ZrVSe4 in P2/m, sheet, 1 layer / r2SCAN+D3(BJ) / cleavage energy 0.42 J/m2